[r2SCAN+rVV10] otherwise clean Si0.75Ge0.25(001)(2×1) of an unrelaxed epilayer lattice-locked to silicon, −1.0% biaxial strain, reaction H* + H* → H2(g) (recombinative desorption) at the two atoms of one dimer (Ge-H and Ge-H), in-plane supercell area 2.36 nm² (remark: this method missed its lab check on barriers; a higher saddle may lie on the way; one random arrangement of the alloy; other bonds change too; the surface rearranged as it relaxed): activation energy = 2.00 eV, ΔE‡_rev (adsorbed products) = 0.80 eV
[RPBE//r2SCAN+rVV10] Si(111) with a monolayer of H (one on each outermost Si atom), etch step (*Si)GeCl3 + HCl(g) → *SiH + GeCl4(g) (HCl breaking the last Ge-Si back bond), A_cell = 1.15 nm² (remark: r2SCAN+rVV10 missed its lab check on barriers): Ea (from the adsorbed state) = 2.49 eV, transition-state energy relative to the separated reactants = 2.53 eV, ΔE‡_rev (adsorbed products → TS) = 2.68 eV, largest forward energy span between any two states of the reaction profile, including desorption = 2.53 eV